Computed values

| Crystal | Symmetry | Functional | E_form [eV atom⁻¹] |
|---|---|---|---|
| NaAg3HfS4 | Imm2, orthorhombic | DFT-PBEsol | -0.71 |
| Pd2Sn | Cmc21 | DFT-PBEsol | -0.52 |